Simulation summary

ZrS2 [R-3m], +1% biaxial strain in the (0001) plane, other dimensions held; rVV10; strain energy per atom: 2.255 meV per atom; average in-plane stress (σxx + σyy)/2 (tensile > 0): 1.522 GPa
Ta4C3Si [Pmm2], on the lattice of Mo4C3Si; HSE06; calculated energy gap: 0.00 eV
ordered AlTa0.5Nb0.5S4 [Immm, #71]; SevenNet-l3i5 (machine-learned potential); volume per atom: 20.4 Å³ per atom
ordered Si1.5Ge1.5N4 [R-3m, #166]; r2SCAN+rVV10; electron band mass: 0.37 m0